When a gallium-on-indium substitution neighboring a zinc-on-indium substitution in bixbyite indium oxide (charge 0, spin 1/2, on the In site with 6 O at a mean 2.18 Å and the In site with 6 O at a mean 2.19 Å, about C1 symmetry, nucleus: In with 6 O at 2.13 to 2.21 Å, 2.21 Å from the atom with the most spin) is calculated with HSE06 (remark: a lower, rearranged state exists; the isotropic part lacks core polarization), the smallest-magnitude principal value of the ¹¹⁵In hyperfine tensor is -99.9 MHz, the ¹¹⁵In A-tensor principal component (middle in magnitude) is -102 MHz and the principal ¹¹⁵In hyperfine coupling constant of largest magnitude is -110 MHz.